Computed values

Ni₂Pt₄PdMnFe₄ (P4mm) | PBEsol | mass per unit volume: 13.67 g cm⁻³ | mean nearest-neighbour distance: 2.572 Å | a-axis length: 2.677 Å | c lattice constant: 21.73 Å | ⟨d_NN⟩ (Pd site, 12-fold coordination): 2.701 Å
AlCu₅NiRu (Pmm2), at 2 gigapascals | PBEsol | near-Fermi-level density of states (DOS, window half-width ≈ 0.2 eV): 0.750 states/eV per atom
Li₃Pt₁₂Co (P4/mmm) | SOGGA | net spin moment: 0.17 μ_B/atom
Ga₂CuNiPt₄ (P4/mmm) | HSE06 | lowest Γ-point phonon frequency excluding acoustic modes (imaginary reported as negative): -28.79 cm-1
CdRbCl₂Br (P4/mmm) | BLYP | harmonic mean of the directional hole effective masses: 1.579 m0 | VRH shear modulus G: 11.46 GPa | Hill Young's modulus E_H: 29.92 GPa | elastic constant C11: 47.59 GPa | elastic constant C12: 16.26 GPa
Bi₃Se₃O₂ (I4/mmm), at 6 gigapascals | r²SCAN+D3(BJ) | cell volume per atom: 20.9 A^3/atom
VMoGe3As (Cm) | r²SCAN+SOC | cell volume per atom: 14.9 A^3/atom
In₅RuU (P4/mmm) | r2SCAN (remark: not the ground state) | near-Fermi-level density of states (DOS, window half-width ≈ 0.2 eV): 0.785 states/eV per atom | spin polarization P close to the Fermi level: 46.57 % | largest on-site spin moment: 2.606 Bohr magnetons
Co₃Pt (Imm2) | PBEsol | E_f: -0.03 eV atom⁻¹
RuCo₄Pd₃ (Cm) | PBEsol | mass per unit volume: 10.87 g cm⁻³ | mean nearest-neighbour distance: 2.515 Å | a-axis length: 17.12 Å | b: 2.611 Å | c lattice constant: 4.489 Å | conventional unit-cell parameter β: 92.98 degrees
C6H3I2NO3 (P-1) | rSCAN | harmonic mean of the directional hole effective masses: 1.426 m0
ZrPt6Ag (P4/mmm), +1.2% biaxial strain in the (001) plane | EAM (force field) | cell volume per atom: 16.2 A^3/atom